First-principles data

With optB88-vdW, we obtain for the (111) surface of Pt3Hg (Pm-3m) (9.3 Å film) a calculated electronic band gap of 0.00 eV.
With DFT-PBE, we obtain for a (0001) slab of alpha-zirconium (P6$_3$/mmc) (10.3 Å film) an electron work function of 4.17 eV. In the lab, Zr (P63/mmc) shows a work function of 4 eV.
With MACE-MPA-0 (machine-learned potential), we obtain for a (110) slab of IrNiCuAl$_3$ intermetallic (P4mm) (8.4 Å film) a surface energy σ of 1.37 J m-2.
With DFT-PBEsol, we obtain for a neutral As-on-P antisite defect (As$_{\mathrm{P}}$) in ordered In$_{0.5}$Al$_{0.5}$P$_{0.5}$As$_{0.5}$ (Cc) (32-atom cell) a mean radial shift ⟨Δr⟩ of the defect's first neighbours (negative if inward) of 0.061 Å and a maximum host-atom displacement of 0.073 Å.
Calculations on Al substituting for Si (site 1 of 3) in 6H-SiC (P63mc) (1 in 24) with DFT-PBEsol yield a substitution energy of 1.79 eV.
With PET-OMAD-S (machine-learned potential), we obtain for a neutral Ga vacancy (V$_{\mathrm{Ga}}$) in A15 Nb$_3$Ga (Pm$\bar{3}$n) (32-atom cell, Nb-rich) (remark: doubtful) a defect formation energy of 2.64 eV.
With DFT-PBE, we obtain for ordered Hf$_2$ZrAl$_{0.5}$Ga$_{0.5}$ (Pmm2) a calculated electronic band gap of 0.00 eV.
Calculations on the (10-10) surface of IrCuAl2 (P63mc) (10.8 Å film) with DFT-PBE yield a calculated electronic band gap of 0.00 eV.
Calculations on W substituting for Ta in HfTaSi (Fmmm) (1 in 12) with DFT-PBE yield a unit-cell edge length a of 5.149 Å, a cell parameter along the b axis of 8.795 Å, a unit-cell edge length c of 9.116 Å, a mean distance between the dopant and its 15 nearest neighbours of 3.077 Å and a change in cell volume per atom of -0.500 %.
Calculations on a (101) slab of ordered Na$_2$S$_{0.5}$Se$_{0.5}$ (P4/mmm) (3.8 Å film) with HSE06@PBE yield a calculated E$_g$ (direct) of 3.024 eV.
Calculations on a (100) surface slab of ordered GaP$_{0.5}$As$_{0.5}$ (about 8 Å thick ({11-20} on the underlying hexagonal axes), with Sb for the outermost As) with DFT-PBE yield a nearest-neighbor distance averaged over all atoms of 2.398 Å, a thickness between the outermost atoms of 7.070 Å and a distance from a substituted site to the nearest host atom in the film of 2.619 Å.
With PW91, we obtain for HgMg3Zn2S4Se2 (Cm) an electron effective mass of 0.19 mₑ.
With LAK, we obtain for Pb substituting for Al (site 2 of 2) in InAl2P3 (P3m1) (1 in 8) (remark: doubtful: the moment doesn't fit the electron count, so bands are partly filled on this k-mesh) a cell spin magnetic moment of 0.555 Bohr magnetons and a maximum spin magnetic moment on a single atom of 0.056 Bohr magnetons.
With DFT-PBEsol, we obtain for a freestanding sheet of In$_2$Al$_3$GaSe$_4$S$_2$ an E$_{mix}$ (reference: InGa$_2$Se$_2$S and InAl$_2$Se$_2$S sheets of the same type) of -3.370 meV atom⁻¹.
Calculations on substitutional W on the Ta site (W$_{\mathrm{Ta}}$) in Ta$_4$BC (P4/mcc) (1 in 16) with DFT-PBEsol (remark: doubtful: the cells may differ in a second way, such as a distortion that only some of them made, so their differences needn't come from the stated change) yield a DOS within ~0.4 eV of E$_F$ of 0.428 states/eV per atom.
Calculations on a neutral W vacancy (V$_{\mathrm{W}}$) (next to 6 S) in ordered W$_{0.5}$Mo$_{0.5}$S$_{1.25}$Se$_{0.75}$ (P3m1) (48-atom cell) with DFT (r2SCAN) (remark: doubtful: the moment doesn't fit the electron count, so bands are partly filled on this k-mesh) yield a cell spin magnetic moment of 1.363 Bohr magnetons and a maximum spin magnetic moment on a single atom of 0.100 Bohr magnetons.
With DFT (LDA), we obtain for a (11$\bar{2}$0) slab of InAl$_2$AsSb$_2$ (P3m1) (4.4 Å film) (remark: doubtful: it includes the strain energy of another functional's geometry) a surface energy σ of 0.55 J m-2.
Calculations on a (11$\bar{2}$0) slab of CdBeSeTe (P3m1) (10.4 Å film) with PBE0@PBE yield a calculated E$_g$ (direct) of 3.090 eV.
With DFT (r2SCAN), we obtain for a neutral S vacancy (V$_{\mathrm{S}}$) in 2H-tungsten disulfide (P6$_3$/mmc) (24-atom cell, S-rich) (remark: doubtful: it includes the strain energy of another functional's geometry) a defect formation energy of 3.26 eV.
Calculations on substitutional Cd on the Al site (Cd$_{\mathrm{Al}}$) in aluminum nitride (F$\bar{4}$3m) (1 in 16) with WC (remark: doubtful) yield a cell spin magnetic moment of 0.318 Bohr magnetons and a maximum spin magnetic moment on a single atom of 0.056 Bohr magnetons.
With PET-OMat-S (machine-learned potential), we obtain for GaAl$_5$As$_2$P$_4$ (Cm) a V/N of 17.3 Å^3/atom.
Calculations on Nb$_4$CN$_2$ (I$\bar{4}$m2) with DFT-PBEsol yield a DOS within ~0.2 eV of E$_F$ of 0.466 states/eV per atom, a Voigt–Reuss–Hill shear modulus of 158.2 GPa, a Young's modulus (Voigt–Reuss–Hill average) of 401.6 GPa, an elastic modulus C$_{11}$ of 647.0 GPa, an elastic modulus C$_{12}$ of 105.2 GPa and an elastic modulus C$_{13}$ of 135.0 GPa.
With HSE06+D3(BJ)-ATM, we obtain for In3Ga2AlAs6 (Cm) (remark: doubtful: the step to a band edge, which was taken from another method's bands, may not hold here) a calculated width of the largest electronic gap close to E$_F$ of 0.466 eV and a calculated E$_{gap}$ (HOMO-LUMO) of 0.466 eV.
With DFT-PBEsol, we obtain for a neutral Ta vacancy (V$_{\mathrm{Ta}}$) in HfTa$_3$C$_4$ (hafnium tantalum carbide) (Pm$\bar{3}$m) (32-atom cell) (remark: doubtful) a DOS within ~0.4 eV of E$_F$ of 0.254 states/eV per atom.